Simulation summary

rhombohedral AlIn₂GaO₆ in R3, rhombohedral by PBE+D3(BJ) (remark: doubtful: it includes the strain energy of another functional's geometry) => energy of mixing from AlGa3O6 and AlIn3O6 in the R3 structure 7.736 meV/atom